First-principles data

| crystal | space group | theory | remark | energy of mixing from Cu2STe and Mg2STe in the I-42d structure [meV/atom] |
|---|---|---|---|---|
| Mg3CuS2Te2 | C2 | TM | doubtful: it includes the strain energy of another functional's geometry | 80.56 |